Simulation summary

* trigonal Mg2In2Se3Te2 (P-3m1, trigonal): DFT (LDA) hole effective mass mh* harmonically averaged over directions 0.262 m₀
* orthorhombic VMoN2 (Pmm2, orthorhombic): DFT-PBEsol heat of formation -1.00 eV atom⁻¹
* monoclinic ordered Ge0.3Si0.7 (Cm, monoclinic), in the Sn3Si7 lattice: DFT-r2SCAN computed band gap Eg 0.85 eV; vs experiment: Ge0.3Si0.7 (alloy, amorphous): optical gap 1.5 eV (film, hydrogenated (a-Si1-xGex:H))
* orthorhombic VCu5 (Cmmm, orthorhombic): N12 heat of formation 0.20 eV atom⁻¹